Q: What does DFT-r2SCAN give for Bi8Sn2AuCo9Zr6Hf4 (space group No. 81)?
A: The bulk modulus B_0 is 130 GPa.

When GeTe (R3m) is measured, the formation enthalpy is -7.8 kcal/mol (298 K).
Task: estimate the DFT-HSE06 result for α-germanium telluride.
Answer: E_form -0.05 eV per atom

Q: What does r²SCAN+rVV10 give for Cs6Cd6Te11 (space group Pbam)?
A: The density is 5.08 g/cc, the energy relative to competing phases is 22 meV/atom and the cohesive energy (E_coh) is 2.61 eV per atom.

Q: What does DFT-HSE06 give for intermetallic TiIr2Zn (space group No. 225)?
A: The cell volume per atom is 14.0 Å³ per atom.

Task: estimate the DFT-HSE06 result for HfLiNaCs2O4 (space group No. 2).
Answer: theoretical smallest direct band-gap energy E_g,dir 4.58 eV, theoretical band gap including spin-orbit coupling 4.52 eV, density 4.89 g/cc and energy relative to competing phases 37 meV/atom

Task: estimate the DFT-r2SCAN result for ThBi2O4F2 (space group No. 15).
Answer: shear modulus 33 GPa and elastic modulus (E) 70 GPa

Task: estimate the r²SCAN+U result for aluminum niobium vanadium oxide (AlNb4V3O16) (space group No. 25).
Answer: magnetic moment per atom 0.00 μB per atom

In the lab, Nb4Sn (phase not stated) shows a band gap of 0 eV (a metal, no gap).
Q: What does DFT-r2SCAN give for intermetallic Nb4Sn (space group No. 65)?
A: The theoretical E_gap is 0.00 eV.

Q: What does DFT-HSE06 give for bismuth tantalum oxide (BiTa3O9) (space group No. 7)?
A: The theoretical E_gap is 4.41 eV.

Q: What does DFT-PBEsol give for scandium palladium germanide (ScPd2Ge) (space group No. 225)?
A: The density is 8.76 g/cc, the energy relative to competing phases is 71 meV/atom and the DOS(E_F) is 0.44 per eV per atom.

Q: What does DFT-HSE06 give for NaCl-type barium oxide?
A: The magnetic moment per atom is 0.00 μB per atom.

Task: estimate the r²SCAN+rVV10 result for indium gallium phosphide (InGa2P3) (space group No. 44).
Answer: shear modulus 48 GPa and elastic modulus (E) 120 GPa

Task: estimate the r²SCAN+U, Reuss's bound at 300 K result for Fe3Be4Zn5Si6O24 (space group No. 1).
Answer: r2SCAN+U Reuss bulk modulus B_R at 300 K 139.6 GPa

Q: What does DFT-r2SCAN give for the (110) surface plane of barium erbium ruthenium oxide (Ba2ErRuO6) (space group No. 225)?
A: The surface energy per unit area is 1.55 J/m2.

Q: What does strained cells' stresses (r²SCAN+rVV10) give for perovskite barium zirconium sulfide?
A: The AMSET input longitudinal modulus is 127 GPa.

Q: What does r²SCAN+rVV10 give for the (102) surface plane of intermetallic AgGa3 (space group No. 25)?
A: The surface energy per unit area is 0.76 J/m2.